Simulation summary

At the r2SCAN+rVV10 level, orthorhombic AlCl2F (space group No. 71) shows a ΔEf of -2.5 eV atom⁻¹.
At the r2SCAN+U level, MgVCl4 (space group P2/m) shows a ΔEf of -1.8 eV atom⁻¹.
At the DFT (r2SCAN) level, tetragonal V2IrB2 (space group No. 127) shows a maximum atomic magnetic moment μ_max of 0.27 μ_B, a spontaneous magnetization of 0.15 T, a modulus of the electron spin polarization P(EF) of 62 % and a min(E_non-FM) − EFM of 1 meV per magnetic atom.
At the DFT (r2SCAN) level, spinel LiTi2O4 (space group No. 227) shows a ΔEf of -3.1 eV atom⁻¹.
According to DFT (r2SCAN), hexagonal CaMg2(SO4)3 (space group No. 176) has a ΔEf of -2.2 eV atom⁻¹.
According to r2SCAN+rVV10, YInSe2Br2 (space group Pmm2) has a ΔEf of -1.5 eV atom⁻¹.
At the HSEsol level, LaOBr (space group P4/nmm) shows a total magnetic moment per atom of 0.0 μB/atom.
At the hybrid DFT (HSE06) level, CsPbI3 (space group R-3) shows a calculated bandgap energy of 3.8 eV.
At the r2SCAN+U level, trigonal V5F12 (space group No. 143) shows a maximum atomic magnetic moment μ_max of 2.24 μ_B, a spontaneous magnetization of 0.38 T, a modulus of the electron spin polarization P(EF) of 100 % and a min(E_non-FM) − EFM of -27.7 meV per magnetic atom.
According to r2SCAN+rVV10, orthorhombic Sr(OH)2·H2O (space group No. 44) has a cell volume per atom of 9 Å3/atom.
At the DFT-PBEsol level, cubic TiVRu2 (space group No. 225) shows a D_calc of 9.19 g cm⁻³ and an electronic density of states at the Fermi level N(EF) of 0.93 per eV per atom.
According to r2SCAN+U+rVV10, Cs3Ti2Br9 (space group P63/mmc) has a calculated minimum direct band gap of 1.64 eV.
At the DFT (r2SCAN) level, tetragonal KLi2Eu2H6 (space group No. 139) shows a ΔEf of -0.5 eV atom⁻¹.
At the DFT (r2SCAN) level, hexagonal RbCd2Zn2Sb3 (space group No. 194) shows an electronic contribution to the dielectric constant from r2SCAN of 13.28.
At the hybrid DFT (HSE06) level, TlFe(SO4)2 (space group R-3) shows a band gap narrowing due to parallel spin alignment (HSE06) of 0.08 eV and a HSE06 band gap Eg for ferromagnetic ordering of 3.12 eV.
At the r2SCAN+rVV10 level, tetragonal Na2ZnSnSe4 (space group No. 82) shows a ΔEf of -0.9 eV atom⁻¹.
At the DFT (r2SCAN) level, monoclinic Cu2UO2(PO4)2 (space group No. 12) shows a total magnetic moment per atom of 0.0 μB/atom.
At the DFT (r2SCAN) level, cubic Hf2VCo (space group No. 225) shows a ΔEf of -0.1 eV atom⁻¹.
At the r2SCAN+U level, triclinic MnV3O6 (space group No. 1) shows a maximum atomic magnetic moment μ_max of 4.08 μ_B, a spontaneous magnetization of 0.00 T and a min(E_non-FM) − EFM of -12 meV per magnetic atom.
At the DFT (r2SCAN) level, tetragonal Sr2MnO3F (space group No. 107) shows a maximum atomic magnetic moment μ_max of 3.08 μ_B, a spontaneous magnetization of 0.00 T and a min(E_non-FM) − EFM of -21 meV per magnetic atom.
According to hybrid DFT (HSE06), KTlSe (space group F-43m) has a ΔEf of -0.7 eV atom⁻¹.
According to DFT (r2SCAN), V4Mo2O13 (space group C2/m) has a maximum atomic magnetic moment μ_max of 0.76 μ_B, a spontaneous magnetization of 0.30 T, a modulus of the electron spin polarization P(EF) of 66 % and a min(E_non-FM) − EFM of 7 meV per magnetic atom.
At the r2SCAN, from the elastic constants level, KCuC2 (space group P42/mmc) shows a polycrystalline P-wave velocity VP of 4.80 km/s, a polycrystalline transverse sound velocity of 2.60 km/s and an elastic Debye temperature of 195 K.
At the DFT (r2SCAN) level, monoclinic Li3AuC4 (space group No. 12) shows a ΔEf of 0.1 eV atom⁻¹.